Calculated properties

At the harmonic transition-state theory on RPBE//rev-vdW-DF2 level, the dissociation of adsorbed CH3CH(CH3)OH into CH3C(CH3)OH* and H* on Ru(0001) bearing 1.3 2,3-dimethyl-1,3-butadiene per nm² (1.59 nm² cell, dmbd: 2,3-dimethylbutadiene) (remark: may be too fast, as any rise to the separated fragments isn't counted; the reactant is unbound in this method, so this means little) shows a decadic logarithm of the forward rate coefficient in s⁻¹ at 200 °C of 1.4, a decadic logarithm of the forward rate coefficient in s⁻¹ at 300 °C of 3.3 and a decadic logarithm of the forward rate coefficient in s⁻¹ at 400 °C of 4.7.
At the HSE06 level, substitutional fluorine on the oxygen site next to substitutional lanthanum on the zirconium site in monoclinic ZrO2 (charge +1, spin 1/2, on the O site with 3 Zr at a mean 2.09 Å, about C1 symmetry, nucleus: Zr with 7 O at 2.03 to 2.32 Å, 3.95 Å from the atom with the most spin) (remark: a lower, rearranged state exists; the isotropic part is numerically unsure by about 3 MHz; the isotropic part lacks core polarization) shows an isotropic component of the ⁹¹Zr hyperfine tensor of -6.41 MHz.
At the HISS level, fluorine substituting for oxygen in amorphous gallium zinc oxide with Ga:Zn = 5:1 (at the position of a host O atom formerly bound to Ga (1.87 Å), Ga (1.93 Å) and Ga (1.95 Å)) (remark: a learned potential made the glass; not checked against measurements; one site in one model; includes a lasting rearrangement of the glass) shows a Fermi level, counted upwards from the conduction band minimum, at which the ion takes two electrons and parts into a neutral O vacancy and a distant ion (charge +1) of -0.22 eV.
According to HSE06 on r2SCAN geometries, an O atom (bonded to 1 Ga and 3 Zn at 1.91 to 2.06 Å) in amorphous In-Ga-Zn-O (In:Ga:Zn = 2:1:2) (quenched sample no. 5, free of defects) (remark: such values missed their lab check; a learned potential made the glass; the sign means little, as η is near 1) has a ¹⁷O quadrupole coupling C_Q (eQV_zz/h) of 3.30 MHz.
According to rev-vdW-DF2, the band of the antisymmetric C-H stretch of CH3 bonded to N (mixed with the C-H stretch of CH3 bonded to N; the lower in wavenumber of 2 such; 2 modes per cell) at the reacting site after the step HfCp(NMe2)3 → Hf(C5H5)(NMe2)2* + NMe2* on bare Si(100), with buckled dimers (p(2×2)) (1.2 nm² cell) (remark: not checked against measurements; the product may have lower forms) has an IR intensity per cell with the field normal to the surface of 1.1 km/mol.
According to ωB97M-V/SMD//B3LYP-D4, Ge–O bond scission in Ge(SiH3)3-OH, a molecular model of SiGe, via acidic hydrolysis with H3O⁺ in water (plus 3 explicit H2O, etchant conc. 1 M, proceeding associatively) (remark: this method missed its lab check) has an electronic energy ΔE of the prereaction complex referenced to the free reactants of -44.5 kJ mol⁻¹, an electronic energy of the first transition state (Ge–O bond formation with hydrogen transfer) with respect to the isolated reactants of -22.6 kJ mol⁻¹, an electronic energy of TS2 (Ge-O bond cleavage and H transfer) relative to the separated reactants of -27.4 kJ mol⁻¹ and an electronic energy of the product complex relative to the isolated reactants of -45.8 kJ mol⁻¹.
According to HSE06 on r2SCAN geometries, a Zn atom (bonded to 4 O; 3.00 Å from the defect) at interstitial H (charge -1; as H on metal; nearest metals Zn at 1.6 Å, Zn at 1.7 Å, Zn at 2.8 Å, Zn at 2.8 Å and Ga at 3.0 Å) in amorphous In-Ga-Zn-O (In:Ga:Zn = 2:1:3) (remark: such values missed their lab check; a learned potential made the glass; usually not the lowest form at this charge) has a zinc-67 quadrupolar coupling C_Q of -19.0 MHz.
According to ωB97M-V//r2SCAN+rVV10, Hf(NEtMe)4 adsorbed on α-cristobalite SiO2(101) with 4.9 F per nm² (associative (non-dissociative) adsorption at 0.61 nm⁻²) (remark: not checked against measurements) has an adsorption energy E_ads (negative = exothermic) of -1.02 eV.
At the PBE0-D3(BJ)/SMD//B3LYP-D4 level, the aqueous cleavage of the Si-O bond of Si(CH2CH2CF3)(CH3)2-OSiH3 (a cluster model of a silylated oxide or low-k film) by HF with H3O⁺ (3 additional explicit water molecules, 1 M preassociated etchant, direct pathway without adduct formation) (remark: this method missed its lab check) shows a G_rel of the reactant complex (RC) at 25 °C, with the infinitely separated reactants set to zero of 28.1 kJ mol⁻¹, a ΔG(25 °C) for separated reactants → TS (Si–O cleavage with Si–F formation and 3 H transfers) of 89.1 kJ mol⁻¹ and a ΔG of the product complex vs. separated reactants (25 °C) of 15.7 kJ mol⁻¹.
At the DD-PBE0 on HSE06 geometries level, substitutional magnesium on the hafnium site next to substitutional silicon on the hafnium site in monoclinic HfO2 (charge -1, spin 1/2, about C1 symmetry, nucleus: Hf with 7 O at 2.06 to 2.24 Å, 3.06 Å from the atom with the most spin) (remark: this charge is never the stable one; the isotropic part lacks core polarization) shows an A_iso(¹⁷⁷Hf) of -8.66 MHz and a ¹⁷⁷Hf dipolar HFC A_dip (A∥ = A_iso + 2A_dip) of -0.41 MHz.
At the r2SCAN+rVV10 level, (0001)-oriented wurtzite AlN between short-circuited (110)-oriented TaC electrodes (8-cation-layer film, NaCl-type TaC coherently strained to it, single domain, atomically abrupt interfaces, polarization pointing from layer 1 to the last layer) (remark: not checked against measurements; an electrode reconstructed) shows an electronic density of states D(E_F) in cation layer 7 of 0.0042 per eV per cation and an electronic density of states D(E_F) in cation layer 8 of 0.016 per eV per cation.
At the ωB97X-D3(BJ) level, gaseous RhH(SiHCl2)(EtCp)(CO) shows a dipole moment μ of 4.27 D.
At the HSE06 level, substitutional bismuth on the zinc site in Mg1 Se4 Zn3 (P-43m, no. 215) (alloy with ordered site occupancies) shows a nearest-neighbor Bi-Se distance (charge state -1) of 2.79 Å and a distance of the Bi atom from the lattice site, charge -1 of 0.83 Å.
At the r2SCAN ΔSCF on r2SCAN+rVV10 geometries level, a Ta atom (in Cl4Ta; bonded to 4 Cl, and to 2 Co of the surface) of the adsorbed product of the step TaCl5 → TaCl4* + Cl* on pristine Co(0001) (areal coverage of 1.19 per square nanometer) (remark: its lab check passed, but had no case like this; its calibration, in a metal, may not carry over; the product may have lower forms; about the mean of a spin-split line; less sure for a transition metal in a compound) shows a Ta 4f7/2 binding energy (referenced to the Fermi level, calibrated to one measured line) of 23.99 eV.
According to HSE06, Ca on Si's site in 4H-SiC (P63mc) (4H polytype, charge +1, spin 3/2, on the quasi-cubic site of Si, about Cs symmetry, nucleus: Ca with 5 C at 2.24 to 2.98 Å, part of the defect, 2.25 Å from the atom with the most spin) (remark: a state with opposed spins is lower; the ground state is unsure; the isotropic part lacks core polarization) has an isotropic ⁴³Ca hyperfine coupling a of 5.66 MHz and an anisotropic ⁴³Ca hyperfine constant b (A∥ = a + 2b) of 0.54 MHz.
According to RPBE on rescaled r2SCAN geometries, He bound to the Al vacancy in Al1 Os1 (Pm-3m, no. 221) (He coordinated by 7 Al and 7 Os, one Os displaced from its lattice site onto the Al sublattice) (remark: not checked against measurements; the lone vacancy reconstructs, with one Os atom moved from its own site to a site of Al) has an interstitial He–vacancy binding energy without zero-point correction (positive = attractive) of 3.21 eV and a trapping energy of interstitial helium at the vacancy (positive if trapping is favourable, including r2SCAN zero-point energy) of 3.21 eV.
According to r2SCAN, vacancy-assisted cobalt migration in Si2 Ti1 (Fddd, no. 70) (starting from Co_Si + V_Si, lowest-energy pair with Co moved to the Ti site, axes a < b < c) has a net atomic charge of Co from Bader analysis, lowest-energy state of -0.49 e, a local magnetic moment on Co in the most stable configuration of 0 μB, a ΔV_rel (ground state) of -6.3 Å3, a shortest Co-Si distance in the lowest-energy state of 2.35 Å and a shortest Co-Ti distance in the lowest-energy state of 2.52 Å.
At the transition-state theory on RPBE with r2SCAN+rVV10's prefactor level, a single Sb adatom at an A step (with a square microfacet) of Ag(111) (remark: the same calculation in r2SCAN+rVV10 missed its lab check on barriers; only a scale, as the barrier is under 3 kT) shows a hop frequency per pathway on the terrace at 25 °C of 1.5e+11 s⁻¹, a hop frequency per pathway on the terrace at 100 °C of 2.5e+11 s⁻¹, a hop frequency per pathway on the terrace at 250 °C of 4.5e+11 s⁻¹ and a hop frequency per pathway on the terrace at 400 °C of 6.2e+11 s⁻¹.
At the RPBE//rev-vdW-DF2 level, the overall reaction 5 Ti(C6H6)2(g) + 6 SiH3Cl(g) → Ti5Si3(s) + 10 C6H6(g) + 3 SiH2Cl2(g) + 6 H2(g) (remark: this method missed its lab check, putting depositions too far uphill) shows a ΔE_elec of reaction of -8.46 eV, a free energy of reaction, ΔG_r, at 200 °C and a partial pressure of 1 bar for each gas of -13.10 eV, a free energy of reaction, ΔG_r, at 300 °C and a partial pressure of 1 bar for each gas of -14.05 eV and a free energy of reaction, ΔG_r, at 400 °C and a partial pressure of 1 bar for each gas of -15.00 eV.
According to r2SCAN on r2SCAN+rVV10 geometries, a surface O atom (bonded to H and 2 Zn; accepting an H bond from O; 0.2 Å above the adsorbate-free surface's top heavy atom) beside intact adsorbed SiHCl3 on hydroxylated wurtzite ZnO(0001) (5.6 bridging OH/nm²) (areal coverage of 0.92 per square nanometer) (remark: the slab has an unscreened polarization field; at best metastable, as a reacted form is lower; a bond of the surface opens) has a Q_Bader of O (ground state) of -1.29 e and an atoms-in-molecules (AIM) charge on O with the core vacancy present and its charge counted of -0.80 e.
At the HSE06 level, an As dangling bond backed by one each of As, Ga and In, with Se in the As position, near the interface of Al2O3 on As-terminated In0.5Ga0.5As(001) (depth 1.3 Å in In0.5Ga0.5As from interface 2, between its lower As-terminated (001) face and Al2O3) (remark: one site in one model; this method missed its lab check) shows an A_iso(75As) of the atom with the highest spin population, q = -1 of 313.9 MHz.
At the r2SCAN+rVV10 on rev-vdW-DF2 geometries level, an ordered monolayer of the thiol C11H25NS (R-SH → RS* + ½ H2, R = 11-aminoundecyl) on pristine Al(111) (4.84 molecules/nm², 1 per cell) (remark: not checked against measurements) shows a φ (uncoated substrate) of 4.21 eV.
According to HSE06 on r2SCAN+rVV10 geometries, Ta in place of Hf paired with N in place of O at the 180° domain wall on (100) in polar orthorhombic (Pca21) HfO2 (with the tetragonal pattern reversed and the polar layers in register, charge 0, defect at (0, 0, 0) and (0.25, -0.25, 0.25) of the non-polar parent's cell, 3-fold O site, one defect per 51 Å² of wall) (remark: not checked against measurements; the wall slides freely from some places) has a defect–domain-wall binding energy (positive = attractive) of 0.116 eV.
According to DD-r2SCAN, substitutional silicon on the aluminum site next to a hydrogen interstitial in sapphire (Al2O3) (spin magnetic moments of 0 and 1 μB in charge states 0 and -1, respectively) (remark: such barriers missed their lab check, and real ones can be far lower) has a Marcus barrier for electron capture in charge state 0 of 0.07 eV.